DFT results

Crystal; System; Method; Remark; Quadrupole coupling C_Q of ⁷¹Ga [MHz]
amorphous form of InGaZnO4; "Ga atom (bonded to 4 O; 3.58 Å from the defect) at an O vacancy (charge 0; the missing O was bonded to 1 Ga and 3 Zn; nearest metals Zn at 1.7 Å, Zn at 1.8 Å, Ga at 1.8 Å, Zn at 2.6 Å and In at 3.4 Å)"; HSE06 on r2SCAN geometries; "such values missed their lab check; a learned potential made the glass"; 17.9